First-principles data

Q: What does r2SCAN meta-GGA give for Pb3ZnO4 in Cm, No. 8 (on the lattice of Sn3ZnO4)?
A: The calculated energy band gap is 1.19 eV.

Task: estimate the r2SCAN meta-GGA result for In3GaN4 in Cm, No. 8 (Cm order with 46% unlike pairs).
Answer: calculated energy band gap 0.41 eV

Task: estimate the HSE06 hybrid DFT result for an ultrathin sheet of Sb2S3.
Answer: calculated energy band gap 1.08 eV

Q: What does r2SCAN meta-GGA give for In6P2As3Sb in P3m1, No. 156?
A: The calculated energy band gap is 0.00 eV.